DFT results

calcium- and titanium-codoped wurtzite GaN, with 16.7% and 16.7% of cation sites occupied, respectively, relaxed lattice parameters and positions (zero stress), one Ga₃₂Ca₈Ti₈N₄₈ SQS, no configurational averaging by r2SCAN+rVV10 → effective coordination number of Ga 3.9, mean bond length of Ga 1.955 Å, effective coordination number of Ca 4.0, mean bond length of Ca 2.279 Å, effective coordination number of Ti 3.9, mean bond length of Ti 1.926 Å
bare Ru(0001), reaction CoCp(CO)2 → Co(C5H5)(CO)* + CO* (CoCp(CO)2 = dicarbonyl(cyclopentadienyl)cobalt) at a full inhibitor layer of aniline (bound by aniline → C6H6N* + ½ H2; 1.9 per nm²), 1.57 nm² cell by optB88-vdW//r2SCAN+rVV10 (remark: not checked against measurements; its electronic state is in doubt) → transition-state energy (relative to the separated reactants) -2.34 eV, activation barrier (from the adsorbed state) 0.28 eV
orthorhombic Ni₅Al₃ (No. 65), 0.2 at.% Al excess, a < b by PBEsol + transition-state theory with r2SCAN vibrations (remark: the same calculation in r2SCAN missed its lab check on diffusion in compounds; a lower path may exist) → Arrhenius activation energy at 300 °C of the net-transport (not tracer) diffusivity of Ni (along a) 2.24 eV, log10 of the net-transport (not tracer) diffusivity of Ni in cm²/s at 100 °C (along a) -32.7, log10 of the net-transport (not tracer) diffusivity of Ni in cm²/s at 300 °C (along a) -22.1, log10 of the net-transport (not tracer) diffusivity of Ni in cm²/s at 400 °C (along a) -19.2
low-density a-InGaZnO₄ (ρ = 5.53 g/cm³), O atom (neighbours Ga at 1.88 Å (which has 4 O), Zn at 2.02 Å (4 O), Zn at 2.18 Å (6 O), In at 2.23 Å (5 O); 3.04 Å from the defect) at an O vacancy (charge +1; the missing O was bonded to 2 In and 1 Ga; nearest metals In at 2.0 Å, Ga at 2.0 Å, In at 2.7 Å, Ga at 2.9 Å and Zn at 3.3 Å) by r²SCAN (remark: not checked against measurements; a learned potential made the glass; this form is never the stable one in HSE06) → isotropic ¹⁷O hyperfine coupling -36.0 MHz, principal ¹⁷O hyperfine value (smallest in size) -19.5 MHz, principal ¹⁷O hyperfine value (middle in size) -19.6 MHz, principal ¹⁷O hyperfine value (largest in size) -69.0 MHz
the aqueous reaction HCl + Ti(OH)3(OTi(OH)3) → TiCl(OH)3 + Ti(OH)4, undissociated molecules at 1 mol/L in pure water, no explicit solvent by PBE0-D3(BJ)/SMD//B3LYP-D4 (remark: checked against only a few measurements) → Gibbs energy of reaction at 25 °C -24.5 kJ/mol
In-for-W substitution in a freestanding 2H-phase WSe₂ monolayer by r2SCAN+rVV10 → most stable charge with Fermi level in mid gap 0.00 e
interstitial O segregated to the tetragonal WSi₂(110)/TiN(111) interface with N termination of the TiN, solute coverage 1 atom per 0.71 nm², 4:9 coincidence cell, 0.2° rotation, TiN strained 1.2% and 0.4% by PBEsol (remark: the same calculation in r2SCAN missed its lab check; an idealized interface, with no sites tried inside the TiN) → Rice-Wang change in the work of separation per solute atom (negative if embrittling) (solute on the TiN fracture surface) 2.67 eV
aqueous cleavage of the Ge-O bond of GeH2(GeH3)-OH (a cluster model of germanium) by HF2⁻, explicit solvation by 3 further H2O, 1 mol dm⁻³ etchant, by an associative mechanism by ωB97M-V/C-PCM//B3LYP-D4 (remark: this method missed its lab check; no saddle was found, so a constrained structure stands in for it) → Gibbs energy of the first transition state relative to the separated reactants (Ge-F forms and H transfer, 25 °C) 65.0 kJ/mol, Gibbs energy of the second transition state relative to the separated reactants (Ge-O breaks, 25 °C) 41.3 kJ/mol
clean C54-TiSi₂(001), reaction [C6H6N]* + Ru(tmm)(CO)3 → [C6H6N]Ru(tmm)(CO)2* + CO (Ru(tmm)(CO)3 = tricarbonyl(trimethylenemethane)ruthenium) at a full inhibitor layer of aniline (bound by aniline → C6H6N* + H*; 4.5 per nm²), surface cell area 1.57 nm², p = 10 Pa by transition-state theory on optB88-vdW//r2SCAN+rVV10 (remark: not checked against measurements; from a constrained structure, not a true saddle; the final products' energy is unknown; the slab has a lower form; with estimated vibrations) → log10 of the net rate per site in s⁻¹, ignoring competing reactions (150 °C) -72.9, log10 of the net rate per site in s⁻¹, ignoring competing reactions (250 °C) -59.4, log10 of the net rate per site in s⁻¹, ignoring competing reactions (350 °C) -50.2
elementary step SiHCH₃* → SiCH₃* + H* on the Ni-terminated (100) surface of δ-Ni₂Si (axes b < a < c) by optB88-vdW//rev-vdW-DF2 (remark: the same calculation in rev-vdW-DF2 missed its lab check) → activation barrier from the adsorbed reactant 0.33 eV
In₂O₃ in the amorphous phase, O atom (bonded to 3 In; 3.89 Å from the defect) at interstitial H (charge +1; as a hydroxyl; nearest metals In at 2.7 Å, In at 2.7 Å, In at 2.8 Å, In at 3.1 Å and In at 3.3 Å) by r²SCAN (remark: such values missed their lab check; a learned potential made the glass; includes a lasting rearrangement of the glass) → quadrupole coupling C_Q of ¹⁷O -5.04 MHz, field-gradient asymmetry η 0.73
reaction Rh(acac)(CO)2(g) + 3/2 Al(CH3)3(g) → Rh(s) + 3/2 Al(acac)(CH3)2(g) + 1/8 Hacac(g) + 3/8 CO2(g), Hacac: acetylacetone (enol), acac: acetylacetonate by optB88-vdW//rev-vdW-DF2 (remark: this method missed its lab check, putting depositions too far uphill) → electronic reaction energy -4.27 eV, reaction free energy with each gas at 1 bar (200 °C) -3.35 eV, reaction free energy with each gas at 1 bar (300 °C) -3.19 eV, reaction free energy with each gas at 1 bar (400 °C) -3.03 eV
the reaction O2* → 2 O* on Pt(111) by harmonic transition-state theory on RPBE//rev-vdW-DF2 → log10 of the forward rate constant in s⁻¹ (200 °C) 9.6, log10 of the forward rate constant in s⁻¹ (300 °C) 10.3, log10 of the forward rate constant in s⁻¹ (400 °C) 10.7, log10 of the backward rate constant in s⁻¹ (300 °C, per site at unit coverages) -3.7, log10 of the reaction probability per collision from the gas (300 °C) -6.7
a shorted capacitor of wurtzite AlN (0001) between Ti-ended TiN(111) electrodes, 6 cation planes thick, rock-salt TiN strained to fit the film, abrupt single-domain model by TASK on r2SCAN+rVV10 geometries (remark: the same calculation in HSE06 missed its lab check; the film is so thin that its interfaces distort its middle; sensitive to spin) → electron barrier (interface that the polarization points away from) 2.75 eV, electron barrier (interface that the polarization points toward) 3.20 eV, hole barrier (interface that the polarization points away from) 3.27 eV, hole barrier (interface that the polarization points toward) 2.82 eV
Si₂Cl₆ adsorbate on a free graphene layer, intact molecule, surface coverage 0.77 nm^-2 by RPBE-D3//r2SCAN+rVV10 (remark: not checked against measurements) → adsorption energy (negative if bound) -0.44 eV
Ta impurity in a Σ13 [001](510) symmetric tilt boundary of BCC Mo, substitutional at Mo site, 1.32 solute atoms/nm² by r²SCAN → shortest Ta-Mo distance 2.93 Å, Bader charge of the Ta solute 0.69 e, expansion normal to the boundary, relative to the clean one 0.03 Å
initially bare β-Si₃N₄(101̄0) surface after substitution of 3 F for each of 4.5 N atoms per nm², surface area of 1.32 nm² per cell by r2SCAN+rVV10 (remark: a rebuilt layer, which a real surface needn't reach) → mean Bader charge (added F bonded to 1 Si) -0.86 e, mean F-Si bond length (added F bonded to 1 Si) 1.572 Å
rocksalt zirconium(III) nitride (No. 225), Re incorporated on the Zr sublattice (Re_Zr) by r²SCAN (remark: not checked against measurements) → relaxation volume -4.6 Å³, slope of the formation energy with tensile biaxial strain in the (001) plane 118 meV/%, slope of the formation energy with tensile strain under uniaxial stress along [100] 49 meV/%
the reaction Al(MeCp)I* → AlI* + (MeCp)* on Al/Sc-terminated Al3Sc(111) by harmonic transition-state theory on RPBE//rev-vdW-DF2 (remark: an adsorbate has partly split) → log10 of the forward rate constant in s⁻¹ (200 °C) 8.4, log10 of the forward rate constant in s⁻¹ (300 °C) 9.0, log10 of the forward rate constant in s⁻¹ (400 °C) 9.5
reaction Pt(cyclo[CH2CH2CHCHCH2CHCHCH])(CH3)2* → Pt(CH3)2* + cyclo[CH2CH2CHCHCH2CHCHCH]* on Si-terminated PtSi(011) (axes b < a < c) by harmonic transition-state theory on rev-vdW-DF2 (remark: this method missed its lab check on barriers; a pose with a barely broken bond is lower; the surface itself rearranges; the saddle is mainly another motion than the bond's breaking) → log10 of the backward rate constant in s⁻¹ (300 °C, per site at unit coverages) -4.1
amorphous HfO₂ surface bearing 6.7 OH groups per nm², reaction O-H* + HfCl4 → O-HfCl3* + HCl at a full inhibitor layer of pyrrole (bound by pyrrole + OH* → C4H4N* + H2O; 3.3 per nm²), less one molecule per cell,, A = 1.19 nm² per cell by ωB97M-V//r2SCAN+rVV10 (remark: not checked against measurements; one patch of a glass that a learned potential made) → transition-state energy (relative to the separated reactants) -0.85 eV, activation barrier (from the adsorbed state) 1.60 eV, shift of the transition-state energy by the inhibitor (inhibited less uninhibited surface, each at its best site) 0.75 eV, reaction energy (from the separated reactants to the adsorbed products) -1.04 eV, reaction energy (from the separated reactants to the separated products) -0.85 eV
adlayer of TiCp on Al-terminated Al3Ti(110), in-plane cell area 1.4 nm² by r2SCAN+rVV10//rev-vdW-DF2 (remark: not checked against measurements; the program warned about an electronic state) → mean formation energy per adsorbate (4.3 per nm², against Ti(s), CH4(g) and H2(g)) 4.81 eV
freestanding Hf₀.₅Zr₀.₅O₂ membrane with (110) faces and 4 cation layers, derived from the tetragonal P42/nmc polymorph, planes indexed in a 3.6 × 3.6 × 5.2 Å lattice, alternating hafnium and zirconium planes, 2 F replacing oxygen at each of 2 site(s) per 26 Å² per face by r2SCAN+rVV10 (remark: not checked against measurements; the film left that phase as it relaxed, and what it became depends on the search) → change from the bulk in the spacing between cation layers 1 and 2 (counted from the surface, mean of both faces) 11.7 %, change from the bulk in the spacing between cation layers 2 and 3 (counted from the surface, mean of both faces) -7.9 %
w-aluminium nitride, interstitial Co (Coᵢ) diffusion, path: the lowest for long-range travel within one plane, charge +1 by r²SCAN (remark: not checked against measurements) → migration barrier 1.58 eV, migration volume (positive if pressure raises the barrier) 6.6 Å³